Compound & Symmetry & Case & Theory & Remark & Result \\
\hline
a-InGaZnO$_{4}$ & - & O atom (of a hydroxyl; neighbours Ga at 1.95 Å (which has 4 O), In at 2.31 Å (5 O), In at 2.37 Å (5 O); H at 0.983 Å; 0.98 Å from the defect) at interstitial H (charge +1; as a hydroxyl; nearest metals Ga at 2.4 Å, Ga at 2.6 Å, In at 2.7 Å, In at 2.8 Å and In at 2.8 Å) & LAK ΔSCF on r2SCAN geometries & a learned potential made the glass; without the cell's charged background, about 0.2 eV higher per unit of positive charge & O 1s binding energy relative to the average for oxygen in the defect-free film 2.07 eV \\
alpha-alumina & - & V$_\text{Al}$, charge -3, atom: O with 3 Al at 1.76 to 1.85 Å, 2.1 Å from the defect & r2SCAN ΔSCF & such values missed their lab check & O 1s BE shift vs. pristine crystal -2.01 eV; initial-state term of ΔE$_{B}$(O 1s) (defective minus perfect crystal) -2.21 eV; screening contribution to the O 1s binding-energy shift with respect to the pristine crystal 0.20 eV \\
amorphous Ga2O3 & - & O atom (of a hydroxyl; neighbours Ga at 1.92 Å (which has 4 O), Ga at 2.06 Å (5 O); H at 0.981 Å; 0.98 Å from the defect) at interstitial H (charge -1; as a hydroxyl; nearest metals Ga at 2.4 Å, Ga at 2.5 Å, Ga at 2.5 Å, Ga at 2.6 Å and Ga at 2.9 Å) & r2SCAN ΔSCF & a learned potential made the glass; metals trap two of the electrons, and in HSE06 such forms are almost never as stable as charge +1; without the cell's charged background, about 0.2 eV higher per unit of positive charge & O 1s binding energy relative to the average for oxygen in the defect-free film 1.24 eV \\
amorphous In-Ga-Zn oxide (In:Ga:Zn = 1:3:2) & - & O atom (neighbours Ga at 1.82 Å (which has 4 O), Ga at 1.92 Å (4 O), Zn at 1.99 Å (4 O)), defect-free, quenched sample 5 & LAK ΔSCF on r2SCAN geometries & not checked against measurements; a learned potential made the glass & O 1s binding energy relative to the average for oxygen in the defect-free film -0.38 eV \\
clean cubic TaN(100) in a distorted geometry & - & O atom (bonded to C, and to Ta of the surface; O-C 1.20 Å, O-surface Ta 2.27 Å; one of 2 alike) of intact adsorbed Mo(CO)6, adsorption density 0.65 nm⁻² & PBEsol ΔSCF on r2SCAN+rVV10 geometries & not checked against measurements; the thin slab distorts; the surface is metastable, as it has a lower form; the slab is probably too thin, so it may be 0.4 eV off & O 1s XPS chemical shift (work function of the adsorbate-free surface added) from O bound to C in gas-phase molybdenum hexacarbonyl -3.44 eV \\
quartz (silica) & P3$_{2}$21, no. 154 & (Al$_\text{Si}$ + V$_\text{O}$) complex, charge -1, atom: O with 1 Si at 1.58 Å and 1 Al at 1.74 Å, 1.7 Å from the defect & PBEsol ΔSCF on r2SCAN geometries & such values missed their lab check & O 1s BE shift vs. pristine crystal -2.35 eV \\
wurtzite AlN & P63mc & Ga on Al's site next to O on N's site, charge +1, atom: O with 3 Al at 1.92 to 1.94 Å and 1 Ga at 2.09 Å, part of the defect & r2SCAN ΔSCF & such values missed their lab check & O 1s core-level shift with respect to O_N in the +1 charge state -0.27 eV; O 1s BE shift due to initial-state effects, relative to the O-on-N defect at q = +1 -0.13 eV; final-state contribution to the O 1s core-level shift relative to O on the N site in charge state +1 -0.14 eV \\
a-In-Zn-O (cation ratio In:Zn = 5:1) & - & O atom (neighbours Zn at 1.98 Å (which has 4 O), In at 2.09 Å (6 O), In at 2.14 Å (4 O), In at 2.58 Å (5 O); 3.72 Å from the defect) at an O vacancy holding two H (charge 0; as two H on metals; the missing O was bonded to 4 In and 1 Zn; nearest metals Zn at 1.7 Å, In at 2.4 Å, In at 2.6 Å, In at 2.7 Å and In at 2.7 Å) & r2SCAN ΔSCF & not checked against measurements; a learned potential made the glass & O 1s binding energy relative to the average for oxygen in the defect-free film 0.02 eV \\
a-In–Ga–Zn–O with cation ratio In:Ga:Zn = 1:4:1 & - & O atom (neighbours Ga at 1.86 Å (which has 4 O), In at 2.06 Å (5 O), In at 2.15 Å (5 O)), melt-quench model no. 1, without defects & LAK ΔSCF on r2SCAN geometries & not checked against measurements; a learned potential made the glass & O 1s binding energy relative to the average for oxygen in the defect-free film -0.03 eV \\
a-In–Ga–Zn–O with cation ratio In:Ga:Zn = 1:1:2 & - & O atom (of a hydroxyl; neighbours Zn at 1.96 Å (which has 3 O), Zn at 1.96 Å (4 O), In at 2.44 Å (6 O); H at 0.997 Å; 1.0 Å from the defect) at an O vacancy holding two H (charge +2; as one H on metal and a hydroxyl; the missing O was bonded to 1 In and 3 Zn; nearest metals Zn at 2.0 Å, Zn at 2.0 Å, In at 2.1 Å, Zn at 2.4 Å and Zn at 3.6 Å) & HSE06 ΔSCF on r2SCAN geometries & a learned potential made the glass; without the cell's charged background, about 0.2 eV higher per unit of positive charge & O 1s binding energy relative to the average for oxygen in the defect-free film 1.96 eV \\
a-In–Ga–Zn–O with cation ratio In:Ga:Zn = 3:2:1 & - & O atom (neighbours Ga at 1.92 Å (which has 5 O), In at 2.17 Å (6 O), In at 2.20 Å (5 O), In at 2.32 Å (5 O)), melt-quench model no. 1, without defects & r2SCAN ΔSCF & not checked against measurements; a learned potential made the glass & O 1s binding energy relative to the average for oxygen in the defect-free film -0.06 eV \\
TiN(001)/amorphous HfO$_{2}$/TiN(001) with an excess of 5.2 O atoms nm⁻² & - & O atom (bonded to 3 Hf at 2.03 to 2.16 Å; 2.2 Å from the defect's centre; 4.1 Å into the amorphous HfO2 from the electrode's outer plane) at an O vacancy (4.2 Å into the amorphous HfO2 from the electrode's outer plane) in a stack & r2SCAN ΔSCF & atoms' shifts narrowly missed their lab check; one small model of the interface; the stack has a lower, rebuilt form; includes a wider rearrangement of the stack & O 1s binding energy shift with respect to the same atom without the defect 0.95 eV \\
a-In–Ga–Zn–O with cation ratio In:Ga:Zn = 10:1:1 & - & O atom (neighbours Ga at 1.85 Å (which has 4 O), In at 2.04 Å (5 O), In at 2.22 Å (5 O); 2.87 Å from the defect) at an O vacancy (charge +2; the missing O was bonded to 3 In; nearest metals In at 2.3 Å, In at 2.5 Å, In at 3.0 Å, In at 3.2 Å and In at 3.5 Å) & LAK ΔSCF on r2SCAN geometries & not checked against measurements; a learned potential made the glass; without the cell's charged background, about 0.2 eV higher per unit of positive charge & O 1s binding energy relative to the average for oxygen in the defect-free film 0.67 eV \\
monoclinic HfO2 & P21/c & B on Hf's site, charge -1, atom: O with 1 B at 1.36 Å and 2 Hf at 2.15 to 2.23 Å, 1.4 Å from the defect & PBEsol ΔSCF on r2SCAN geometries & such values missed their lab check & oxygen 1s core-electron binding energy minus its value at the same site in the defect-free lattice 1.06 eV; ΔE$_{B}$(O 1s) relative to the perfect-crystal O site average 0.82 eV \\
a-HfO$_{2}$/a-SiO$_{2}$ stack & - & O atom (bonded to 1 Si at 1.62 Å and 1 Hf at 1.97 Å with an angle of 132°; 2.4 Å from the defect's centre; 1.5 Å into the amorphous SiO2 from the interface) at interstitial H (charge -1; 2.3 Å into the amorphous SiO2 from the interface) in a stack & HSE06 ΔSCF & atoms' shifts narrowly missed their lab check; one small model of the interface; includes this model's interface dipole & O 1s XPS peak shift toward higher binding energy from the average position inside the amorphous HfO$_{2}$ before the defect is introduced -0.18 eV \\
SiO2 on Si(001) under 1.5% biaxial tension & - & O atom (bonded to 2 Si at 1.63 to 1.65 Å with an angle of 132°; 3.1 Å from the defect's centre; 1.4 Å into the amorphous SiO2 from the interface) at a Si dangling bond (backed by three Si, a centre of the Pb family) (charge 0; spin moment 1 μB; 0.9 Å into the Si from the interface) in a stack & PBEsol ΔSCF on HSE06 geometries & atoms' shifts narrowly missed their lab check; one small model of the interface; the mean of any spin-split line & O 1s binding energy shift with respect to the same atom without the defect -0.05 eV \\
amorphous In-Ga-Zn oxide (In:Ga:Zn = 3:1:2) & - & O atom (neighbours Ga at 1.87 Å (which has 4 O), In at 2.21 Å (5 O), In at 2.34 Å (5 O), In at 2.52 Å (6 O); 2.53 Å from the defect) at an O vacancy holding one H (charge +1; as H on metal; the missing O was bonded to 2 In, 1 Ga and 1 Zn; nearest metals Zn at 2.0 Å, In at 2.1 Å, Ga at 2.3 Å, In at 2.5 Å and Zn at 3.2 Å) & LAK ΔSCF on r2SCAN geometries & not checked against measurements; a learned potential made the glass; without the cell's charged background, about 0.2 eV higher per unit of positive charge & O 1s binding energy relative to the average for oxygen in the defect-free film 0.44 eV \\
a-Ga-Zn-O (cation ratio Ga:Zn = 5:1) & - & O atom (neighbours Ga at 1.93 Å (which has 5 O), Ga at 1.93 Å (4 O), Ga at 2.00 Å (5 O); 2.69 Å from the defect) at an O vacancy holding one H (charge +1; as H on metal; the missing O was bonded to 3 Ga; nearest metals Ga at 1.8 Å, Ga at 2.2 Å, Ga at 2.4 Å, Ga at 3.3 Å and Ga at 3.5 Å) & HSE06 ΔSCF on r2SCAN geometries & not checked against measurements; a learned potential made the glass; without the cell's charged background, about 0.2 eV higher per unit of positive charge & O 1s binding energy relative to the average for oxygen in the defect-free film 0.27 eV \\
amorphous Al2O3 on amorphous InGaZn4O7 & - & O atom (bonded to 1 H at 0.96 Å, 2 Zn at 1.96 to 2.09 Å and 1 In at 2.22 Å; bonded to the added H; 2.9 Å into the amorphous InGaZn4O7 from the interface) at Si on Zn's site with added H (charge +3; 2.3 Å into the amorphous InGaZn4O7 from the interface) in a stack & r2SCAN ΔSCF on HSE06 geometries & atoms' shifts narrowly missed their lab check; one small model of the interface; includes a wider rearrangement of the stack & O 1s XPS peak shift toward higher binding energy from the average position inside the amorphous InGaZn$_{4}$O$_{7}$ before the defect is introduced 2.34 eV \\
a-In-Zn-O (cation ratio In:Zn = 1:3) & - & O atom (neighbours Zn at 1.96 Å (which has 4 O), Zn at 2.08 Å (4 O), In at 2.12 Å (6 O), In at 2.37 Å (5 O); 2.51 Å from the defect) at interstitial H (charge -1; as H on metal; nearest metals Zn at 1.7 Å, In at 1.9 Å, Zn at 2.6 Å, Zn at 2.8 Å and Zn at 3.2 Å) & r2SCAN ΔSCF & not checked against measurements; a learned potential made the glass; usually not the lowest form at this charge; without the cell's charged background, about 0.2 eV higher per unit of positive charge & O 1s binding energy relative to the average for oxygen in the defect-free film -0.57 eV \\
rutile SnO2 & P42/mnm & Nb on Sn's site next to a vacancy of Sn, charge -3, atom: O with 1 Nb at 1.82 Å and 1 Sn at 2.00 Å, 1.8 Å from the defect & r2SCAN ΔSCF & such values missed their lab check & O 1s BE shift vs. pristine crystal -1.46 eV; initial-state term of ΔE$_{B}$(O 1s) (defective minus perfect crystal) -1.22 eV; screening contribution to the O 1s binding-energy shift with respect to the pristine crystal -0.24 eV \\
HfO$_{2}$/SiO$_{2}$ (IL)/Si(110) & - & O atom (bonded to 1 Si at 1.63 Å and 2 Hf at 2.20 to 2.26 Å; 2.9 Å from the defect's centre; 0.4 Å into the amorphous SiO2 from the SiO2/HfO2 interface nearest the channel's lower face) at interstitial O (charge -2; 0.8 Å into the amorphous HfO2 from the SiO2/HfO2 interface nearest the channel's lower face) in a stack & PBEsol ΔSCF on HSE06 geometries & atoms' shifts narrowly missed their lab check; one small model of the interface; includes a wider rearrangement of the stack & O 1s binding energy shift with respect to the average peak position within the amorphous SiO$_{2}$ on top of the channel without the defect -1.15 eV; initial-state part of the O 1s shift (relative to the mean line inside the amorphous SiO2 on the channel's upper face without the defect) -0.60 eV; final-state (screening) part of the O 1s shift (relative to the mean line inside the amorphous SiO2 on the channel's upper face without the defect) -0.55 eV \\
amorphous HfO$_{2}$ sandwiched between two W(110) electrodes & - & O atom (bonded to 2 Hf at 1.98 to 2.00 Å and 1 W at 2.12 Å; 2.2 Å into the amorphous HfO2 from the electrode's outer plane) in a stack & LAK ΔSCF on r2SCAN geometries & atoms' shifts narrowly missed their lab check; one small model of the interface; the stack has a lower, rebuilt form; the shift's zero is unsure by a few tenths of an eV & E$_{B}$ − ⟨E$_{B}$⟩ for O 1s (average taken in amorphous HfO$_{2}$, 3–5.5 Å from the metal) 0.11 eV \\
a-In–Ga–Zn–O with cation ratio In:Ga:Zn = 1:2:1 & - & O atom (of a hydroxyl; neighbours Ga at 1.92 Å (which has 5 O), Zn at 2.07 Å (5 O); H at 0.971 Å; 0.97 Å from the defect) at interstitial H (charge -1; as a hydroxyl; nearest metals Ga at 2.4 Å, Zn at 2.5 Å, Zn at 2.5 Å, In at 2.6 Å and Ga at 2.8 Å) & HSE06 ΔSCF on r2SCAN geometries & a learned potential made the glass; metals trap two of the electrons, and in HSE06 such forms are almost never as stable as charge +1; without the cell's charged background, about 0.2 eV higher per unit of positive charge & O 1s binding energy relative to the average for oxygen in the defect-free film 1.30 eV \\
surface-hydroxylated m-ZrO$_{2}$(-111) (4.5 OH_br/nm²) & - & O atom (bonded to C, and to Zr of the surface; accepting an H bond from O) of intact adsorbed acetylacetone (enol), adsorption density 0.75 nm⁻² & PBEsol ΔSCF on r2SCAN+rVV10 geometries & not checked against measurements; at best metastable, as a reacted form is lower; a bond of the surface opens & O 1s CLS w.r.t. the C-bound O site of gas-phase H(acac) -1.27 eV \\
Al2O3 on Al0.25Ga0.75N(0001) & - & O atom (bonded to 3 Al at 1.70 to 2.01 Å; 2.6 Å from the defect's centre; 2.9 Å into the amorphous Al2O3 from the interface at the N face (000-1) of Al0.25Ga0.75N) at an O vacancy (charge 0; 1.1 Å into the amorphous Al2O3 from the interface at the N face (000-1) of Al0.25Ga0.75N) in a stack & HSE06 ΔSCF & atoms' shifts narrowly missed their lab check; one small model of the interface; the glass has partly ordered; atoms move off their sites & O 1s binding energy shift with respect to the same atom without the defect -0.35 eV \\
O-terminated TiN(111) (1 ML of O on the sites of the next N layer, with H on one third of the O atoms) & - & O atom (in HO2; bonded to O, and to Ti of the surface) of reacted O2 (turned into HO2 (with H from the slab, on Ti)), adsorption density 1.08 nm⁻² & r2SCAN ΔSCF on r2SCAN+rVV10 geometries & not checked against measurements; an idealized termination; other products may be lower & XPS chemical shift of O 1s vs. O bonded to 2 H in H$_{2}$O(g) (adsorbate-free surface work function added) -4.63 eV; O 1s BE shift due to initial-state effects, relative to O with bonds to 2 H in H$_{2}$O vapor, with the adsorbate-free surface's WF added 1.14 eV; screening contribution to the O 1s binding energy shift with respect to O bound to 2 H in gaseous H$_{2}$O, with the work function of the adsorbate-free surface added -5.77 eV \\
2H-WSe2 & P63/mmc & O on Se's site next to interstitial H, 2H polytype, at the measured lattice, charge +1, atom: O with 1 H at 0.97 Å and 3 W at 2.19 Å, part of the defect & PBEsol ΔSCF on r2SCAN geometries & such values missed their lab check & O 1s core-level shift with respect to O_Se in the 0 charge state 2.76 eV \\
amorphous HfO2 on amorphous Al2O3 & - & O atom (bonded to 1 Al at 1.83 Å and 3 Hf at 2.12 to 2.30 Å; 2.6 Å from the defect's centre; 0.6 Å into the amorphous HfO2 from the interface) at an O vacancy (charge -2; 0.5 Å into the amorphous Al2O3 from the interface) in a stack & r2SCAN ΔSCF on HSE06 geometries & atoms' shifts narrowly missed their lab check; one small model of the interface & O 1s binding energy shift with respect to the same atom without the defect -0.20 eV \\
a-In-Ga-O (cation ratio In:Ga = 1:1) & - & O atom (neighbours Ga at 1.82 Å (which has 4 O), Ga at 2.05 Å (5 O), In at 2.19 Å (5 O); 2.48 Å from the defect) at an O vacancy holding one H (charge -1; as H on metal; the missing O was bonded to 1 In and 2 Ga; nearest metals In at 1.5 Å, Ga at 1.7 Å, Ga at 2.7 Å, Ga at 3.5 Å and In at 3.7 Å) & r2SCAN ΔSCF & not checked against measurements; a learned potential made the glass; metals trap two of the electrons, and in HSE06 such forms are almost never as stable as charge +1; without the cell's charged background, about 0.2 eV higher per unit of positive charge & O 1s binding energy relative to the average for oxygen in the defect-free film -0.59 eV \\
amorphous Ga-Zn oxide (Ga:Zn = 1:5) & - & O atom (neighbours Ga at 1.78 Å (which has 4 O), Ga at 1.83 Å (4 O), Zn at 2.00 Å (4 O)), defect-free, quenched sample 1 & r2SCAN ΔSCF & not checked against measurements; a learned potential made the glass & O 1s binding energy relative to the average for oxygen in the defect-free film 0.46 eV \\
a-HfO$_{2}$/a-InGa$_{3}$Zn$_{2}$O$_{8}$ stack & - & O atom (bonded to 1 Ga at 1.75 Å, 1 Zn at 2.00 Å and 1 In at 2.08 Å; 3.0 Å from the defect's centre; 1.8 Å into the amorphous InGa3Zn2O8 from the interface) at an O vacancy with added F (charge +1; 0.8 Å into the amorphous InGa3Zn2O8 from the interface) in a stack & HSE06 ΔSCF & atoms' shifts narrowly missed their lab check; one small model of the interface; includes a wider rearrangement of the stack & O 1s binding energy shift with respect to the same atom without the defect 0.43 eV \\